DFT results

potassium lithium lead fluoride KLiPbF6 in P-31c by r²SCAN => average Bader charge of K 0.92 e, average Bader charge of Li 0.92 e, average Bader charge of Pb 2.49 e, average Bader charge of F -0.72 e
EuYbH2Br2 in P4mm by r²SCAN => magnetisation μ_0M 0.67 T
thallium silver manganese bromide TlAgMnBr6 in P312 by r2SCAN+U+rVV10 => magnetic moment per atom 0.0 μB/atom
InTeF in P21/m by r2SCAN+rVV10 => conduction-band effective mass along b 0.22 m0, effective electron mass at 4° to the ab-plane normal 0.35 m0, effective electron mass at 4° to the a direction 0.99 m0
RbH2Cl3 in C2/c by r2SCAN with spin–orbit coupling => spin-orbit-induced spin splitting in the valence band 0.00 meV, valence-band spin-splitting constant 0.00 eV Å, CB spin splitting 0.00 meV, spin-splitting coefficient α for conduction electrons 0.00 eV Å
Sc-Ag-Au compound Sc2AgAu in P4/mmm by r²SCAN => average volume of scandium atoms by Bader partitioning 11.5 Å3, average volume of silver atoms by Bader partitioning 25.9 Å3, average volume of gold atoms by Bader partitioning 29.4 Å3
palladium gallium telluride Pd8Ga2Te in C2/m by r²SCAN => Te 5s orbital occupancy per atom 1.7, tellurium 5s band centre (filled states only, Fermi level at zero) -12.74 eV, Te 5p orbital occupancy per atom 3.9, tellurium 5p band centre (filled states only, Fermi level at zero) -5.06 eV
SnSbTe3 in P21/m by r2SCAN+rVV10 => density of states at the Fermi energy 0.47 per eV per atom
Zr2V3Pt in P63/mmc by r²SCAN => bulk resistivity times mean free path along the axis where the product is largest 24.6 ×10⁻¹⁶ Ω m²
Sc2Si3 in Fdd2 by r²SCAN => density of states at the Fermi energy 0.33 per eV per atom
Cu2HgGeSe2S2 in Fmm2 by r²SCAN => ΔE(VB1–VB2) 0.00 eV
ZnAl2SiO6 in C2/c by r²SCAN => r2SCAN band gap without spin-orbit coupling 4.45 eV